Simulation summary

Crystal  Symmetry  Case  Method  Strain along the (0001) plane normal [%]
GeSb4S7  P-3m1  +1.5% biaxial strain in the (0001) plane  r2SCAN+rVV10  -1.388
Ga4CdSb4Se  No. 160  +0.8% biaxial strain in the (0001) plane  HSE06  -0.383
Nb2MoReSe8  P3m1  -2% biaxial strain in the (0001) plane  r2SCAN+rVV10  0.632
Au2Ca2AsSb  No. 156  +2% biaxial strain in the (0001) plane  r2SCAN  -1.586
UBi2O6  P-3m1  +1.5% biaxial strain in the (0001) plane  r2SCAN  -1.517
SnIn2AgAu2  No. 160  -1.2% biaxial strain in the (0001) plane  r2SCAN  1.494
Al5PSb4  No. 160  +1% biaxial strain in the (0001) plane  HSE06  -0.508
Co6USc3Ge2  No. 156  +3% biaxial strain in the (0001) plane  r2SCAN  -2.163
TiMoSe2Te2  P3m1  +1.6% biaxial strain in the (0001) plane  r2SCAN+rVV10  -0.847
Cs2MoI3Br3  P-3m1  -1% biaxial strain in the (0001) plane  r2SCAN  0.436
Ni5Ir  No. 189  +1.5% biaxial strain in the (0001) plane  PBEsol  -1.130
Pt3TeS3Se2  No. 156  -2% biaxial strain in the (0001) plane  r2SCAN+D3(BJ)  4.734